| formula | case | functional | clamped-ion piezoelectric constant e33 [C m⁻²] | internal-strain contribution to the piezoelectric constant e33 [C m⁻²] | clamped-ion elastic stiffness constant c33 [GPa] |
|---|---|---|---|---|---|
| zinc- and zirconium-codoped wurtzite AlN, with 16.7% and 16.7% of cation sites occupied, respectively | (0001)-oriented film at +3% biaxial strain, single Al32Zn8Zr8N48 special quasirandom structure, monodomain | r²SCAN+rVV10 | -0.42 | 3.34 | 366 |
| polar orthorhombic (Pca21) ZrO2 with N on 3.12% of the anion sites and compensating vacancies on 1.56% of the O sites | (001) film at +2% biaxial strain, Zr32O61N2 cell, single domain, axis 1 the long one and 3 along the polarization as counted from fluorite | r²SCAN+rVV10 | 0.58 | -2.45 | 407 |